| Crystal | System | Functional | Remark | Adsorption energy E$_{ads}$ (negative = exothermic) [eV] |
|---|---|---|---|---|
| SiMeCl3 adsorbed on bare Co(0001) | coverage 1.19 per nm², intact | r²SCAN+rVV10 | this method missed its lab check; at best metastable, as a reacted form is lower in r2SCAN+rVV10 | -0.58 |
| CH$_{2}$ on α-quartz SiO$_{2}$(0001) with 9.7 geminal silanols per nm² | coverage 0.70 per nm², intact | rev-vdW-DF2//r²SCAN+rVV10 | the same calculation in r2SCAN+rVV10 missed its lab check; at best metastable, as a reacted form is lower in r2SCAN+rVV10 | -1.13 |
| SiH3(NEt2) adsorbed on hydroxylated monoclinic HfO2(-111), with 2.3 terminal OH and 2.3 bridging OH per nm² | coverage 0.76 per nm², intact | r²SCAN+rVV10 | not checked against measurements | -1.55 |
| Ti(OiPr)4 adsorbed on bare Mo(110) | coverage 0.65 per nm², intact | vdW-DF2 | the same calculation in r2SCAN+rVV10 missed its lab check | -2.10 |